DFT results

crystal, theory, remark, ⟨Z*⟩ of In [e], ⟨Z*⟩ of O [e], ⟨Z*⟩ of W [e], ⟨Z*⟩ of Zn [e]
amorphous In74W18Zn8 oxide, r2SCAN+rVV10, a learned potential made the glass, 3.37, -2.15, 5.83, 2.21